{"formula": "UPSe", "sg": "P4/nmm", "case": "+2.4% strain applied along the [001] axis", "xc": "PBEsol+SOC", "density of states N(E) averaged over approximately E_F ± 0.2 eV [states/eV per atom]": 1.611, "largest local spin magnetic moment μ_spin [Bohr magnetons]": 1.538, "largest absolute orbital contribution to an atom's magnetic moment [Bohr magnetons]": 2.047, "experimental value": "unstrained UPSe (ZrSiS type, P4/nmm): ordered moment = 1.4 μB (for U)"}
{"formula": "Ga₄RhIr", "sg": "P4/mmm", "xc": "r²SCAN", "volume per atom [Å3/atom]": 16.8}
{"formula": "CdLaAu2Zn2", "sg": "P-3m1", "xc": "r²SCAN", "density of states N(E) averaged over approximately E_F ± 0.2 eV [states/eV per atom]": 0.503}
{"formula": "Pb₂GaAu₂", "sg": "Cmc2₁", "xc": "r²SCAN", "volume per atom [Å3/atom]": 25.8}
{"formula": "Sc₂MgGeO₆", "sg": "R3", "xc": "PBEsol", "m_e* [m₀]": 0.79}
{"formula": "Co₇Cu₅", "sg": "P3m1", "case": "lattice parameters set to Ru₅Co₇ values", "xc": "MGGAC", "magnetic moment per atom [μB/atom]": 1.08}
{"formula": "AgV₃", "sg": "Pm-3m", "case": "pressure: 2.5 GPa", "xc": "r²SCAN+rVV10", "calculated bandgap [eV]": 0.00}
{"formula": "AlCuNiTi", "sg": "P-3m1", "case": "lattice parameters set to HfNiCuAl values", "xc": "r²SCAN+rVV10", "density of states N(E) averaged over approximately E_F ± 0.2 eV [states/eV per atom]": 0.504}